Simulation summary

Formula  Symmetry  System  Functional  Computed smallest direct gap [eV]
HfCs₂F₄Br₂  C2/m  biaxially strained by +3% in the (001) plane, cell otherwise fixed  SOGGA  4.909